Computed values

Q: What does Meep, on r²SCAN+U with the gap of HSE06 give for CuY3O6 (P-1)?
A: The wire-grid extinction ratio at 365 nm is 9.5 dB and the wire-grid transmittance at 365 nm is 75 %.

Task: estimate the Meep, on r²SCAN+U with the gap of HSE06 result for ordered scheelite-type Mo2FeBi3O12.
Answer: wire-grid extinction ratio at 365 nm 0.9 dB and wire-grid transmittance at 365 nm 96 %

Task: estimate the an index that was given by hand result for Nb2FeB2 (P4/mbm) (gap: HSE06, wavelength: 365, period: 100, width: 30, height: 150) (remark: with an index that was given by hand).
Answer: wire-grid extinction ratio at 365 nm 29.4 dB, wire-grid transmittance at 365 nm 65 %, film's refractive index n at 365 nm 2.55 and film's extinction coefficient k at 365 nm 2.55

Task: estimate the Meep, on PBEsol result for Co4Ca2Ge3P (P4mm) (gap: HSE06, wavelength: 365, period: 100, width: 30, height: 150).
Answer: wire-grid extinction ratio at 365 nm 25.1 dB and wire-grid transmittance at 365 nm 65 %

Q: What does Meep, on r²SCAN+U with the gap of HSE06 give for TiGdNaO4 (Pbcm)?
A: The wire-grid extinction ratio at 365 nm is 0.0 dB and the wire-grid transmittance at 365 nm is 96 %.

Task: estimate the Meep, on r²SCAN result for GaTi2Sb3 (P-4m2).
Answer: wire-grid extinction ratio at 365 nm 41.9 dB and wire-grid transmittance at 365 nm 63 %

Task: estimate the Meep, on r²SCAN with the gap of HSE06 result for Nb8SrO14 (Pbam).
Answer: wire-grid extinction ratio at 365 nm 17.4 dB and wire-grid transmittance at 365 nm 71 %

Task: estimate the Meep, on r²SCAN+rVV10 result for MgCuIn2 (Cmcm).
Answer: wire-grid extinction ratio at 365 nm 28.2 dB and wire-grid transmittance at 365 nm 79 %

Task: estimate the Meep, on PBEsol result for YPtBi (F-43m) (gap: HSE06, wavelength: 365, period: 100, width: 30, height: 150).
Answer: wire-grid extinction ratio at 365 nm 27.1 dB and wire-grid transmittance at 365 nm 66 %

Task: estimate the Meep, on r²SCAN result for InZn5Co6 (P2/m) (gap: HSE06, wavelength: 365, period: 100, width: 30, height: 150).
Answer: wire-grid extinction ratio at 365 nm 28.5 dB and wire-grid transmittance at 365 nm 65 %

Q: What does Meep, on PBEsol give for BaPtBi (P-6m2) (gap: HSE06, wavelength: 365, period: 100, width: 30, height: 150)?
A: The wire-grid extinction ratio at 365 nm is 23.1 dB and the wire-grid transmittance at 365 nm is 65 %.

Task: estimate the Meep, on r²SCAN result for Sn3AuBa (I4mm).
Answer: wire-grid extinction ratio at 365 nm 28.9 dB and wire-grid transmittance at 365 nm 69 %